HSE06 predicts that tetragonal Nb2Pt (space group I4/mcm, no. 140) (-0.8% biaxial strain in the (001) plane) (remark: without LO-TO splitting) has a highest phonon wavenumber at q = 0 (without LO–TO splitting) of 273 cm-1.

PBEsol gives cubic Rb2NaCaF6 (space group Fm-3m, no. 225) (at 6 GPa) a lowest q = 0 optical phonon frequency ν_opt (minus sign if imaginary) of -62.44 cm-1.

PBEsol predicts that CsBiSeS (space group Cm) has a G_VRH of 18.54 GPa, a Young's modulus (Voigt–Reuss–Hill average) of 47.59 GPa, a highest phonon frequency at q = 0 for the cell used in the calculation of 215.0 cm-1, a ΔE_mix vs. R3m CsBiSe2 and R3m CsBiS2 of 5.834 meV per atom, a Poisson's ratio (Voigt–Reuss–Hill average) of 0.283 and a vL (polycrystal) of 3.200 km/s.

WC gives tetragonal Ca2TeF2 (space group I4/mmm, no. 139) a calculated min. direct gap of 2.396 eV.